Computed values

| compound | space group | case | method | density of states within about 0.4 eV of the Fermi energy [states/eV per atom] |
|---|---|---|---|---|
| AgBiSn | F-43m, cubic | neutral tin self-interstitial (Sn_i), 24 atoms/cell | r²SCAN | 0.359 |
| C3NS4Y8 | R-3m, rhombohedral | neutral yttrium self-interstitial (Y_i), 32 atoms/cell | HSE12 | 0.166 |